1. Cu6GaBi (P-6m2), +0.5% biaxial strain in the (0001) plane: PBE (0001) out-of-plane strain -0.542 %
2. Al2 S6 Zn3 (R3): SevenNet-l3i5 (machine-learned potential) enthalpy of formation -0.93 eV atom⁻¹
3. GeBiSbSe4 (I-4m2): SevenNet-0 (machine-learned potential) volume per atom 28.0 Å^3/atom
4. Hf1 O4 Sn1 (Cmmm), [100] axis strained by +2.4%, remaining dimensions unchanged: PBEsol (remark: without LO-TO splitting) highest optical phonon frequency at Γ 738 cm⁻¹
5. Au10 Cd1 Sn1 (C2): PBEsol enthalpy of formation -0.08 eV atom⁻¹
6. Ag3 Al5 Cu4 (Cmm2), under 20 GPa pressure: PBEsol DOS near EF (about ±0.4 eV) 0.266 states/eV per atom
7. Mg3 Mn1 O4 (Pm-3m): PET-OMat-S (machine-learned potential) volume per atom 10.2 Å^3/atom
8. Cu3Au-type PtCu3: PW91 volume per atom 12.9 Å^3/atom